| Formula | Space group | Functional | Result |
|---|---|---|---|
| monoclinic Ta2GeP | Pc | r2SCAN meta-GGA | mean atomic volume 16.7 Å³/atom |
| Ag4I3Cl | Pm-3m | HLE16 | conduction-band effective mass 0.36 m0 |
| tetragonal MgPt2Al | P4/mmm | DFT (PBEsol) | directionally averaged resistivity–mean free path product 13.27 10⁻¹⁶ Ω m²; in-plane ρλ product 14.78 10⁻¹⁶ Ω m²; c-axis resistivity–mean free path product 11.02 10⁻¹⁶ Ω m²; ν_VRH 0.310; speed of sound (longitudinal, polycrystalline) 4.509 km/s; isotropic aggregate VS 2.365 km/s |
| Cs2Bi2O5 | P1 | DFT (PBEsol) | length of lattice vector a 5.891 Å; lattice parameter b 6.602 Å; lattice parameter c 6.885 Å; D_calc 6.080 g/cm3; mean NN distance 2.272 Å; minimum first-shell distance around Cs 2.869 Å |